Crystal  Space group  Case  experimental value  Functional  Remark  Result
hexagonal TiSiC2  P63mc, hexagonal  (11-20) slab, 8.0-Å-thick slab  -  hybrid DFT (HSE06)  -  VBM depth below vacuum 4.7 eV
Fe2Co3  I4/mmm  neutral Co vacancy (8-fold site), 25-atom cell  -  rSCAN  -  density of states N(E) averaged over approximately E_F ± 0.4 eV 0.480 states/eV per atom; degree of spin polarisation around E_F -44.09 %; net spin magnetisation per cell 53.86 Bohr magnetons; max. atomic spin moment m_s 2.988 Bohr magnetons
tetragonal RuRhAl  I4mm, tetragonal  neutral vacancy on the Ru sublattice (V_Ru), relative to the pure elements, supercell of 27 atoms  -  SCAN  doubtful: it includes the strain energy of another functional's geometry  E_f 0.9 eV
orthorhombic CdHg3S2Te2  Cmm2, orthorhombic  -  -  DFT-PBE  doubtful  formation energy per atom -0.2 eV per atom
SnO2  -  In substituting for Sn in a sheet, 8.33% In  -  DFT-PBE  -  height difference Δz between the highest and lowest atoms 2.026 Å; mean dopant-site bond length (CN = 6) 2.181 Å; per-atom area change ΔA/A_0 0.696 %
rhodium  -  -  -  DFT (LDA)  -  density of states N(E) averaged over approximately E_F ± 0.2 eV 1.262 states/eV per atom; mean Fermi velocity ⟨v_F⟩ 6.256 10⁵ m/s
orthorhombic TaWMo  Fmm2, orthorhombic  (010) slab, 6.9-Å-thick slab  -  DFT-PBE  -  electron work function 4.7 eV
cubic HfCoSi  F-43m, cubic  (110) slab, 8.1-Å-thick slab  -  DFT-PBEsol  -  surface formation energy 1.9 J m⁻²
GaAlAsSb  P3m1  (11-20) surface, 4.2 Å film  -  hybrid DFT (HSE06)  -  calculated E_g^dir 2.331 eV
orthorhombic nickel monosilicide  Pnma, orthorhombic  (001) slab, 11.0-Å-thick slab  NiSi (Pnma): work function = 4.84 eV (approximate value)  DFT-PBE  -  electron work function 4.5 eV
Zn2Sn2AsP3  C2  -  -  MACE-MPA-0+D3(BJ) (machine-learned potential)  -  modulus of rigidity (Hill average) 31.85 GPa; Hill Young's modulus E_H 83.98 GPa; highest Γ-point phonon frequency of the simulation cell 335.7 cm⁻¹; energy of mixing ΔE_mix (reference states: ZnSnAs2 and ZnSnP2, both in space group I-42d) 1.977 meV per atom; Hill-averaged Poisson ratio 0.319; longitudinal wave velocity of the polycrystalline aggregate 4.993 km/s
NbP  I41md  (100) surface, 6.7 Å film  -  DFT-PBE  -  ⟨d_NN⟩ 2.459 Å; slab thickness d between the centres of the outermost atoms 5.286 Å; shortest interatomic distance 2.405 Å
trigonal Li4SO3  P3m1, trigonal  -  -  DFT-PBE  doubtful: the cell and its end members may not have kept one structure  energy of mixing ΔE_mix (reference states: LiO and LiS, both in space group P63/mmc) 85.49 meV per atom
monoclinic arsenic telluride  -  -  band gap = 1.0 eV (298 K)  HSE06@PBE  -  calculated E_g^dir 0.915 eV
trigonal GaB5N5P  P3m1, trigonal  neutral vacancy on the B sublattice (V_B) (site 2 of 5), 48-atom host supercell  -  r²SCAN+rVV10  doubtful  density of states N(E) averaged over approximately E_F ± 0.4 eV 0.073 states/eV per atom
rhombohedral perovskite lanthanum cobaltite  -  -  -  DFT (r2SCAN)  -  density of states N(E) averaged over approximately E_F ± 0.4 eV 0.107 states/eV per atom
trigonal Al2NP  P3m1, trigonal  neutral vacancy on the P sublattice (V_P), biaxial ε_∥ = -2%, (0001) plane in the ordered lattice's basis, cell size 36 atoms, μ_i at pure-element values  -  DFT-PBEsol  -  E_f 0.6 eV
trigonal MoGaSi  P3212, trigonal  (0001) slab, 13.2-Å-thick slab  -  DFT-PBE  -  electron work function 4.1 eV
monoclinic BiSb5Te9  Cm, monoclinic  2D sheet, 2 layers thick  -  HSEsol  -  calculated energy gap 0.7 eV
cubic LiRh2As  Fm-3m, cubic  (110) slab, 6.2-Å-thick slab  -  BLYP  -  electron work function 3.5 eV
Ga4P2AsSb  Cm  -  -  DFT-PBEsol  -  calculated energy gap 0.2 eV
4H-germanium  -  (10-10) slab, film thickness: 13.9 Å, termination: H  -  hybrid DFT (HSE06)  -  calculated energy gap 1.2 eV
La2O2S  C2/m  neutral O vacancy, under +1.2% of biaxial strain in the (10-10) plane, 30-atom cell, from the pure elements  -  DFT (r2SCAN)  doubtful: it includes the strain energy of another functional's geometry  E_f 6.8 eV
rhombohedral CdSiSeTe2  R3m, rhombohedral  2D sheet, 2 layers thick  -  optB88-vdW  -  cleavage energy 0.4 J m⁻²
Hf2Zr2P4ICl3  -  2D sheet  -  DFT-PBEsol  -  ⟨d_NN⟩ 2.572 Å; height difference Δz between the highest and lowest atoms 3.350 Å; a 7.448 Å; unit-cell parameter b 13.23 Å; average distance d_avg from Cl to the 3 nearest atoms 2.704 Å; average distance d_avg from I to the 3 nearest atoms 3.023 Å
triclinic Cd3HgZnTe5  P1, triclinic  -  -  Stillinger-Weber (force field)  -  bulk modulus 45 GPa
monoclinic Pd2Pt2GeSi3  Pm, monoclinic  -  -  DFT-PBE  -  ρ 10.12 g/cm3; ⟨d_NN⟩ 2.456 Å; a 5.675 Å; unit-cell parameter b 3.589 Å; length of lattice vector c 6.124 Å; β angle of the conventional unit cell 90.33 degrees
monoclinic InGaAl4As6  P2, monoclinic  S-on-As substitution (S_As) (next to 4 Al), 1/12 substitution  -  DFT (r2SCAN)  -  a 5.757 Å; unit-cell parameter b 5.751 Å; length of lattice vector c 9.018 Å; mean dopant-site bond length (CN = 4) 2.465 Å; atomic volume change ΔΩ/Ω_0 -0.604 %
MnP-type palladium monosilicide  Pnma, orthorhombic  (100) slab, 11.2-Å-thick slab  -  DFT-PBEsol  -  electron work function 4.9 eV
orthorhombic Cs5RbO6  Imm2, orthorhombic  -  -  DFT-PBEsol  -  mean clamped-ion dielectric constant 3.210; static refractive index n(0) averaged over directions 1.792
HfTiH4  R-3m  -  -  PET-MAD-S 1.6 (machine-learned potential)  -  mean atomic volume 8 Å3/atom
BaSrZrSnO6  F-43m  -  -  DFT-PBEsol  doubtful: the cell and its end members may not have kept one structure  energy of mixing ΔE_mix (reference states: Ba2ZrSnO6 and Sr2ZrSnO6, both in space group Fm-3m) 3.592 meV per atom